Calculated properties

Task: estimate the r2SCAN ΔSCF on r2SCAN+rVV10 geometries result for an O atom (bonded to C, and to Al of the surface; O-C 1.19 Å, O-surface Al 1.97 Å) of intact adsorbed CoCp(CO)2 on bare AlN(10-10) surface (at a coverage of 1.08/nm²) (remark: not checked against measurements).
Answer: core-level O 1s binding-energy shift (relative to O bonded to C in gaseous CoCp(CO)2) -0.48 eV, initial-state part of the O 1s shift (relative to O bonded to C in gaseous CoCp(CO)2) 0.93 eV and final-state (screening) part of the O 1s shift (relative to O bonded to C in gaseous CoCp(CO)2) -1.41 eV

Q: What does r²SCAN give for Ga2O3 (space group C2/m) (β-Ga₂O₃-type cell with a longest and b shortest, β = 104°, compressive strain applied along [001], otherwise stress-free)?
A: The ΔV/V0 at a compressive strain of 0.8% is -0.3 %, the ΔV/V0 at a compressive strain of 2% is -0.7 %, the ΔV/V0 at a compressive strain of 4% is -1.6 %, the ΔV/V0 at a compressive strain of 6% is -2.6 %, the ΔV/V0 at a compressive strain of 8% is -3.6 % and the ΔV/V0 at a compressive strain of 10% is -4.7 %.

Q: What does ωB97X-D3(BJ) give for an intermediate in the gas-phase ligand metathesis CoCl2 + AlH(CH3)2 → CoHCl + Al(CH3)2Cl (quartet, with both the old and the new bonds)?
A: The entropy with respect to the infinitely separated reactants (298 K, 1 bar) is -143.4 J/(mol K), the bond length d_Co–Al of the additional bond between the two reacting species is 2.74 Å, the Mayer bond order of the additional Co–Al bond between the two reactants is 0.24, the sum of Hirshfeld charges on the atoms of the first reactant is 0.01 e and the summed atomic spin populations Σρ_spin of the reactant 1 fragment is 2.90.

Task: estimate the r2SCAN+rVV10 result for the band of the O-H stretch of weakly hydrogen-bonded OH bonded to Ga (one mode per cell) at the reacting site before the step O-H* + O-ZnEt* → (O)2Zn* + C2H6 (earlier: ZnEt2 binds at O-H and loses Et as C2H6) on a-InGaZnO4 (6.9 OH/nm²) (cell covering 1.2 square nanometres) (remark: not checked against measurements; one small patch, and a learned potential made the glass).
Answer: IR intensity per cell with the field normal to the surface 0.6 km/mol

Q: What does HSE give for the vacancy–Hf complex (V_La–Hf_La) in hexagonal La2O3 (space group P-3m1) (charge -1, spin 1/2, about C1 symmetry, nucleus: O with 1 Hf at 2.09 Å, 1 O at 2.20 Å and 2 La at 2.41 to 2.56 Å, part of the defect, 2.2 Å from the atom with the most spin) (remark: this charge is never the stable one; not fully relaxed)?
A: The site-projected net spin of p character (PAW sphere) is 0.390 electrons.

Task: estimate the HSE result for the vacancy–Ti complex (V_O–Ti_Hf) in monoclinic HfO2 (space group P2_1/c) (O site with Hf coordination number 3 and average bond distance 2.08 Å, supercell moment 1 μB for charge +1, 2 μB for charge 0) (remark: such values missed their lab check).
Answer: Franck–Condon relaxation energy in charge state +1 after a vertical transition from charge state 0 1.05 eV, Huang-Rhys parameter for charge state +1, from the relaxed geometry of charge state 0 30, effective mode energy in charge state +1, one-dimensional +1/0 configuration coordinate 29 meV, Franck–Condon relaxation energy in charge state 0 after a vertical transition from charge state +1 1.05 eV, Huang-Rhys parameter for charge state 0, from the relaxed geometry of charge state +1 29 and effective mode energy in charge state 0, one-dimensional +1/0 configuration coordinate 30 meV

Q: What does GGA-PBEsol give for an isolated Mg adatom on the bare TiC(100) surface (unreacted with the surface) (remark: the same calculation in r2SCAN+rVV10 missed its lab check)?
A: The adatom adsorption energy vs. free atom, sign chosen so that positive means bound is 0.98 eV.

Task: estimate the PBEsol ΔSCF on r2SCAN+rVV10 geometries result for a surface Zr atom (bonded to 6 O, and to O of the adsorbate; 1.1 Å below the adsorbate-free surface's top heavy atom) beside intact adsorbed SiMe3(OMe) on bare monoclinic-phase ZrO2 (-111) substrate (at a coverage of 0.75/nm²) (remark: its lab check passed, but had no case like this; at best metastable, as a reacted form is lower; less sure for a transition metal in a compound).
Answer: Zr 3d5/2 CLS relative to the substrate component 0.25 eV

Task: estimate the RPA@PBEsol//r2SCAN+rVV10 result for the reaction H(surface) + HBr(g) → Br(surface) + H2(g) on H-covered 4H-SiC(0001) face (H:Si = 1:1 in the top layer) after 9.2 H per nm² are replaced by Br (simulation cell with a 0.98 nm² cross-section parallel to the surface) (remark: r2SCAN+rVV10 missed its lab check on metals; a rebuilt layer, which a real surface needn't reach; on the hexagonally stacked one of this polytype's two terraces).
Answer: mean energy of reaction for building up this coverage from zero -0.35 eV

Q: What does rev-vdW-DF2//r2SCAN+rVV10 give for the removal of one surface atom as Nb(g) on initially clean Nb(110) after adsorption of 9.8 H atoms per nm² (simulation cell with a 0.92 nm² cross-section parallel to the surface) (remark: not checked against measurements; an upper bound)?
A: The energy cost of removal at the easiest site found, with any ligands abstracted from the surface is 8.90 eV.

Task: estimate the LAK on r2SCAN geometries result for an O atom (bonded to 1 In and 4 Zn; 2.66 Å from the defect) at an O vacancy holding one H (charge -1; as H on metal; the missing O was bonded to 1 In and 3 Zn; nearest metals Zn at 1.9 Å, Zn at 2.1 Å, Zn at 2.1 Å, In at 2.2 Å and Zn at 3.1 Å) in amorphous In-Zn oxide (In:Zn = 1:3) (remark: such values missed their lab check; a learned potential made the glass; it may ionize in a larger cell; metals trap two of the electrons, and in HSE06 such forms are almost never as stable as charge +1).
Answer: ¹⁷O quadrupolar coupling constant C_Q 1.36 MHz

Q: What does rev-vdW-DF2 give for Hf(cyclo[CCHCHCHCH])Cl adsorbed on Hf/N-terminated HfN(100) (remark: this method missed its lab check)?
A: The E_f (vs. Hf(s), CH4(g), HCl(g), H2(g)) is 2.11 eV.

Q: What does r2SCAN-D4/SMD//B3LYP-D4 give for the aqueous cleavage of the Si-N bond of SiCl(OH)2-NHSiH3 (a cluster model of nitride with leftover Cl) by F⁻ (1 M etchant, 3 more waters treated explicitly, associative channel) (remark: this method missed its lab check)?
A: The free energy of the pre-reaction complex with respect to the isolated reactants at 25 °C is 0.8 kJ mol⁻¹, the Gibbs free energy of the first intermediate (adduct) relative to the separated reactants at 25 °C is -16.9 kJ mol⁻¹, the free energy of the hydrogen-transfer transition state TS2 with respect to the isolated reactants at 25 °C is 44.6 kJ mol⁻¹, the relative free energy at 25 °C of the adduct formed as the second intermediate, with the sum of the isolated reactants set to zero is 39.6 kJ mol⁻¹ and the TS3 free energy vs. free reactants (Si-N bond rupture, 25 °C) is 45.8 kJ mol⁻¹.

Q: What does r2SCAN+rVV10 give for the band of the antisymmetric N-H stretch of hydrogen-bonded NH2 bonded to Si (one mode per cell) at the reacting site before the step N-MoF5* + N2H4 → N-MoF4(NHNH2)* + HF (earlier: MoF6 binds at N-H and loses F as HF; one surface proton had also moved) on (0001) surface of β-Si3N4 bearing 6.0 NH2 and 6.0 NH per square nanometer (cell covering 1.5 square nanometres)?
A: The hydrogen-bonding distance H···F/N is 2.36 Å.

Q: What does DD-r2SCAN give for Co on Ge's site in rutile GeO2 (space group P42/mnm) (net spin 1 μB at charge 0 and 0 μB at charge -1) (remark: a lower electronic state was found; such values missed their lab check)?
A: The vertical optical emission energy, conduction band to defect, charge 0 before capture is 2.71 eV, the vertical photoionization energy for electron emission from charge state -1 is 4.19 eV, the vertical emission energy for radiative hole capture at charge state -1 is 0.81 eV and the vertical optical ionization energy, hole to the valence band, initial charge state 0 is 2.29 eV.

Q: What does r²SCAN give for an O atom (bonded to 1 In, 1 Ga and 1 Zn; 2.96 Å from the defect) at an O vacancy holding one H (charge +1; as H on metal; the missing O was bonded to 1 Ga and 2 Zn; nearest metals Ga at 1.9 Å, Zn at 1.9 Å, Zn at 2.5 Å, Ga at 3.3 Å and Zn at 3.4 Å) in amorphous oxide with a metal composition of In:Ga:Zn = 1:1:2 (remark: such values missed their lab check; a learned potential made the glass)?
A: The ¹⁷O quadrupolar coupling constant C_Q is 4.28 MHz and the electric field gradient asymmetry parameter is 0.37.

Task: estimate the r2SCAN+rVV10 result for the reaction La-O + CH3OH → La-OCH3 + H-O of one molecule with one La-O bond in glassy La2Si2O7 (at one 2.16 Å bond picked for a low transition state and for a low product, with the attacked La bonded to 6 O, and the leaving O to 3 La at angles of 127° and 138° to the bond, in the product) (remark: a learned potential made the glass; other bonds change too; the attacked bond doesn't fully break).
Answer: net Bader charge of the lanthanum atom under attack 2.22 e, AIM charge on the departing oxygen atom -1.34 e, Bader charge on the O atom of the molecule -1.24 e and q_Bader(transferred H) 0.62 e

Q: What does r2SCAN-D4//ωB97X-D3(BJ) give for the gas-phase dissociative ionization e⁻ + Sn(OH)(iPr-amd) → Sn(OH)⁺ + iPr-amd + 2 e⁻ (iPr-amd: N,N'-diisopropylacetamidinato) (remark: not checked against measurements)?
A: The minimum energy thermochemically required for the reaction at 0 K is 10.24 eV.

Task: estimate the GGA-PBEsol result for an anatase TiO2 supercell of 16 formula units with 1 Dy substituting for Ti and 1 F for O (cell relaxed to zero stress, most favorable configuration found, in space group Pm) (remark: not checked against measurements; functionals give different space groups).
Answer: minimum Γ-point optical phonon wavenumber (48-atom cell, without LO/TO splitting) 54 cm⁻¹ and max. optical phonon freq. at Γ (48-atom cell, no NAC) 824 cm⁻¹

Q: What does DLPNO-CCSD(T)/CBS//B3LYP-D4 plus ωB97M-V/SMD solvation give for the rupture of the Si–H bond on acid (H3O⁺) hydrolysis of Si(OH)3-H in water (1 M etchant, 3 more waters treated explicitly, associative channel) (remark: this method missed its lab check; probably too high, as the hydronium must stay beside the bond)?
A: The largest free energy barrier at 25 °C measured from the reactants or any preceding minimum is 127.7 kJ mol⁻¹ and the log10(k_Eyring/s⁻¹) per bond at 25 °C with 1 mol/L etchant is -9.6.

Q: What does optB88-vdW//rev-vdW-DF2 give for the reaction Co(tmeda)Cl2* → Co(tmeda)Cl* + Cl* on Si-terminated CoSi2(111) precovered with 6.1 I per nm² (1.49 nm² cell, tmeda: tetramethylethylenediamine) (remark: the same calculation in rev-vdW-DF2 missed its lab check on clean surfaces' barriers; an adsorbed state may be short-lived; the layer rearranges into a higher form than its reference, and a lower one may exist; the search may have missed a lower arrangement of the layer; no saddle, and the path may rise further)?
A: The energy of the highest point on the proposed path relative to the adsorbed reactant is 0.86 eV.

Q: What does r2SCAN with HSE06 band edges give for a Nb substitutional on Al (Nb_Al) in Al3GaP4 (space group P-43m) (ordered alloy)?
A: The zero-phonon energy for electron capture at a centre of charge +1 is 1.28 eV, the dFC (electron capture, initial charge state +1) is 0.14 eV, the mean phonon energy ħω for electron capture at q = +1 is 43 meV, the lower bound on the electron–phonon coupling strength (Huang–Rhys S) for electron capture at defect charge +1 is 3.2, the classical CC-diagram barrier to nonradiative electron trapping by a defect of charge +1 is 2.38 eV and the emission FWHM at room temperature for electron capture in charge state +1 is 0.22 eV.

Q: What does HISS give for an O vacancy near the interface between amorphous Al2O3 and monolayer MoS2, Al2O3 on top (3.7 Å into the amorphous Al2O3 from interface 1, total charge +1, reaction: H in the O vacancy → the vacancy + H on a nearby anion) (remark: one path at one site in one model; not checked against measurements)?
A: The ΔE‡ (forward) is 3.40 eV, the reverse activation energy is 0.37 eV and the reaction energy (negative = exothermic) is 3.03 eV.

Task: estimate the r²SCAN result for an O atom (bonded to 4 Zn; 2.75 Å from the defect) at an O vacancy with one H 3.7 Å away (charge -1; as H on metal; the missing O was bonded to 1 In, 1 Ga and 2 Zn; the metals nearest to the vacant site are Zn at 1.6 Å, In at 2.0 Å, In at 2.2 Å, Zn at 2.3 Å and Ga at 3.0 Å) in amorphous oxide with a metal composition of In:Ga:Zn = 4:2:3 (remark: such values missed their lab check; a learned potential made the glass; it may ionize in a larger cell; metals trap two of the electrons, and in HSE06 such forms are almost never as stable as charge +1).
Answer: ¹⁷O quadrupolar coupling constant C_Q 0.47 MHz and electric field gradient asymmetry parameter 0.27

Task: estimate the PBEsol on r2SCAN geometries result for substitutional indium on an molybdenum site in a-MoN (unweighted average over sites) (remark: not checked against measurements; a learned potential made the glass; other atoms move most in some hops; some hops end in hardly any well; sites were chosen for an easy hop of the host's atom).
Answer: hopping barrier to a neighbouring vacant Mo site 0.56 eV

Task: estimate the RPBE on rescaled r2SCAN geometries result for interstitial B paired with interstitial N in Ru (space group P6_3/mmc) (96-atom host supercell) (remark: not checked against measurements; may not be converged with the cell's size; may not be converged with the k-mesh).
Answer: binding energy (most stable structure identified, positive for attraction and negative for repulsion) 0.039 eV

Task: estimate the PW6B95-D3(BJ)//ωB97X-D3(BJ) result for the vapor-phase conversion of PtHCl(CO)2 and AlH3 into PtH2(CO)2 and AlH2Cl by exchange of ligands (remark: not checked against measurements).
Answer: ΔHr(T = 298 K) -117.7 kJ mol⁻¹

Task: estimate the HSE06 + transition-state theory with a kT/h prefactor result for an O vacancy near the interface of SiO2 on GaN(1-100) (0.7 Å into the amorphous SiO2 from interface 1, total charge 0, reaction: the O vacancy + H2 → 2 H on its cations) (remark: one path at one site in one model; an end point may not be fully relaxed; the end differs between HSE06 and r2SCAN; not checked against measurements).
Answer: base-10 logarithm of the reverse rate constant (s⁻¹) including zero-point energy at 125 °C 0.4 and base-10 logarithm of the reverse rate constant (s⁻¹) including zero-point energy at 400 °C 5.7

Task: estimate the PBEsol ΔSCF on HSE06 geometries result for a Zr atom (bonded to 6 O at 2.08 to 2.23 Å and 1 Cl at 2.52 Å; bonded to the added Cl; 1.5 Å into the orthorhombic Hf0.5Zr0.5O2 from the interface) at an O vacancy with added Cl (charge -1; 0.1 Å into the amorphous SiO2 from the interface) in a stack of amorphous SiO2 with an orthorhombic Hf0.5Zr0.5O2(100) overlayer (remark: atoms' shifts narrowly missed their lab check; one small model of the interface; the alloy is an ordered stand-in; includes a wider rearrangement of the stack; atoms move off their sites).
Answer: Zr 3d core-level binding energy shift, referenced to the mean line inside orthorhombic Hf0.5Zr0.5O2 without the defect -0.03 eV, initial-state component of the Zr 3d BE shift with respect to the mean line in undefected orthorhombic Hf0.5Zr0.5O2 -0.05 eV and final-state contribution to the Zr 3d core-level shift relative to the average line inside defect-free orthorhombic Hf0.5Zr0.5O2 0.02 eV

Task: estimate the LAK ΔSCF on r2SCAN geometries result for a Zn atom (neighbours O at 1.95, 1.96 and 2.10 Å; H at 1.64 Å; nearest metal Ga at 2.91 Å; 1.64 Å from the defect) at an O vacancy holding one H (charge +1; as H on metal; the missing O was bonded to 2 Ga and 1 Zn; nearest metals Ga at 1.6 Å, Zn at 1.9 Å, Ga at 2.1 Å, Zn at 3.4 Å and Zn at 3.7 Å) in amorphous ternary oxide containing gallium and zinc in a mole ratio of 2 to 1 (remark: not checked against measurements; a learned potential made the glass; without the cell's charged background, about 0.2 eV higher per unit of positive charge).
Answer: Zn 2p chemical shift in binding energy, referenced to the average of all Zn sites in the defect-free film -0.01 eV

Q: What does HSE give for Fe on Ga's site next to Mg on Ga's site in wurtzite GaN (space group P63mc) (charge 0, spin 2, about Cs symmetry, nucleus: Ga with 4 N at 1.94 to 1.96 Å, 3.21 Å from the atom with the most spin, mean of 2 alike) (remark: the isotropic part lacks core polarization)?
A: The smallest-magnitude principal value of the ⁶⁹Ga hyperfine tensor is 8.27 MHz, the intermediate-magnitude principal value of the ⁶⁹Ga hyperfine tensor is 9.18 MHz and the ⁶⁹Ga principal hyperfine coupling constant (largest in magnitude) is 12.9 MHz.

Q: What does HISS give for an Al substitutional on Ti (Al_Ti) in rutile O2Ti (net spin moment: 1 μB for charge 0, 0 μB for charge -1) (remark: depends on the cell's size; the host itself traps this carrier about as well; this method missed its lab check)?
A: The (0/-) charge transition level above the VBM is 0.88 eV and the (0/-) charge transition level below the CBM is 3.27 eV.